Si6C5Ge [Pm], P substituting for C (site 5 of 5), 5% P by DFT-PBEsol → N(E) within ~0.4 eV of E_F 0.113 states/eV per atom
orthorhombic Ti₄AgIn₃ [Fmmm], Al_In defect (next to 4 Ag and 8 Ti), 1/12 substitution by HISS → N(E) within ~0.4 eV of E_F 0.621 states/eV per atom
trigonal Sr₃ScTi₂O₉ [P-3m1], La_Sr defect (site 2 of 2), 1/6 substitution by DFT (r2SCAN) → N(E) within ~0.4 eV of E_F 0.347 states/eV per atom
monoclinic Hf₃Zr₄N₇ [C2/m] by DFT (LDA) → N(E) within ~0.4 eV of E_F 0.317 states/eV per atom
Li3BaTa4O12 [Im-3], neutral Li vacancy, 40-atom cell by DFT (r2SCAN) (remark: doubtful: the average over energy may be far from the value at the Fermi level itself, and can even change the other way) → N(E) within ~0.4 eV of E_F 0.107 states/eV per atom
Ti3Ru2Cu [P4/mmm], neutral Ti-on-Ru antisite, 24-atom cell by DFT-PBEsol → N(E) within ~0.4 eV of E_F 0.897 states/eV per atom
hexagonal ZrNbRuC [P-6m2] by r2SCAN+SOC → N(E) within ~0.4 eV of E_F 0.599 states/eV per atom
tetragonal Sr₂Pd₄SnSb₃ [P-4m2], Srᵢ (q = 0) defect, supercell of 30 atoms by HISS → N(E) within ~0.4 eV of E_F 0.346 states/eV per atom
triclinic Sc₁₀C₂NCl₁₅ [P1] by BLYP → N(E) within ~0.4 eV of E_F 0.394 states/eV per atom
tetragonal TiTaC₂ [P4mm], Hf_Ta defect (site 3 of 3), 1/12 substitution by DFT-PBEsol → N(E) within ~0.4 eV of E_F 0.282 states/eV per atom
UNi3Pt2 [Imm2] by r2SCAN-L → N(E) within ~0.4 eV of E_F 1.393 states/eV per atom
tetragonal La₂CoPdC [P4/mmm] by DFT (LDA) → N(E) within ~0.4 eV of E_F 0.569 states/eV per atom
orthorhombic La₃SnSb₂ [Immm], Sn_Sb (q = 0) defect, supercell of 30 atoms by hybrid DFT (HSE06) → N(E) within ~0.4 eV of E_F 0.517 states/eV per atom
orthorhombic TiVCSi [Pmm2], neutral vanadium-on-titanium antisite defect (12-fold site), supercell of 32 atoms by hybrid DFT (HSE06) → N(E) within ~0.4 eV of E_F 0.406 states/eV per atom
trigonal Zr₁₂O₃N [P312] by vdW-DF3-opt1 → N(E) within ~0.4 eV of E_F 0.639 states/eV per atom, enthalpy of mixing ΔH_mix from the P-31c end members Zr₃O and Zr₃N -1.594 meV per atom
cubic Mg₂Sc₆O [Fm-3m], Ca_Mg defect, 1/8 substitution by DFT (r2SCAN) → N(E) within ~0.4 eV of E_F 1.085 states/eV per atom
tetragonal La₂RhBi₄ [P-4m2], Laᵢ (q = 0) defect, supercell of 28 atoms by DFT-PBEsol → N(E) within ~0.4 eV of E_F 0.586 states/eV per atom
C15 NbCo₂ by rSCAN → N(E) within ~0.4 eV of E_F 1.457 states/eV per atom
cubic Y₂ZnIn [Fm-3m], Vac_Y (q = 0) defect, supercell of 32 atoms by HSE12s → N(E) within ~0.4 eV of E_F 0.567 states/eV per atom
Heusler MgNi₂Sb by DFT-PBEsol → N(E) within ~0.4 eV of E_F 0.464 states/eV per atom
tetragonal Nb₂Ge [I4/mcm], Vac_Ge (q = 0) defect, supercell of 24 atoms by MS-B86bl → N(E) within ~0.4 eV of E_F 0.764 states/eV per atom
1T-TiS2 [P-3m1], Si substituting for S, 1 in 18 by rVV10 → N(E) within ~0.4 eV of E_F 0.567 states/eV per atom
trigonal TiNbCSn [P-3m1], Nb_Ti (q = 0) defect, supercell of 32 atoms by r2SCAN+SOC → N(E) within ~0.4 eV of E_F 0.506 states/eV per atom
Ag4Au4Sn [Imm2] by MS-B86bl → N(E) within ~0.4 eV of E_F 0.286 states/eV per atom, enthalpy of mixing ΔH_mix from the I4/mmm end members Au₈Sn and Ag₈Sn -48.71 meV per atom
BaSb3 [C2/m] by HISS → N(E) within ~0.4 eV of E_F 0.071 states/eV per atom
Ta3IrRu3Al [I4mm] by DFT-PBEsol → N(E) within ~0.4 eV of E_F 0.594 states/eV per atom
delta-Al3Ni2 [P-3m1], As substituting for Al (11-fold site), 1 in 18 by DFT (r2SCAN) → N(E) within ~0.4 eV of E_F 0.253 states/eV per atom
tetragonal Rh₄Pt [I4/m], Pt_Rh (q = 0) defect, supercell of 30 atoms by HSEsol → N(E) within ~0.4 eV of E_F 1.024 states/eV per atom
tetragonal FeIr₃Rh₁₂ [P4/mmm] by hybrid DFT (HSE06) → N(E) within ~0.4 eV of E_F 0.797 states/eV per atom, near-E_F spin polarization 1.52 %, max. atomic spin moment m_s 3.752 μB
hexagonal V₂W [P6₃/mmc], Va_V (q = 0) defect (site 2 of 2), supercell of 36 atoms by DFT-PBEsol → N(E) within ~0.4 eV of E_F 0.873 states/eV per atom
tetragonal V₂Te [P4/nmm], S_Te defect, 1/8 substitution by LDA (VWN) → N(E) within ~0.4 eV of E_F 0.846 states/eV per atom
monoclinic La₂Ir₂Ni [C2/m], Hᵢ (q = 0) defect, supercell of 30 atoms by DFT (r2SCAN) → N(E) within ~0.4 eV of E_F 0.575 states/eV per atom